formula  space group  theory  result
C1 Zn1 Zr2  R3̄m  DFT-PBEsol  volume 16.2 Å³/atom
Ge2 Pd1 Zr1  P4/nmm  DFT-r2SCAN  resistivity from phonons at 300 K (in the basal plane) 36.32 μΩ cm; resistivity from phonons at 300 K (along c) 58.17 μΩ cm; electron-phonon coupling constant λ 0.449; electrons' mean free path at 300 K 5.001 nm